{"formula": "anatase-phase TiO2 in which 4 Zn and 8 Sb replace Ti atoms in a cell of 12 formula units", "case": "minimum-energy configuration among those examined, no residual stress, sp. gr. Cm", "xc": "r²SCAN+rVV10", "remark": "not checked against measurements", "shortest lattice constant [Å]": 3.921, "middle lattice constant [Å]": 3.942, "longest lattice constant [Å]": 9.805, "volume per formula unit [Å³]": 37.90, "largest displacement from an ideal site [Å]": 0.17}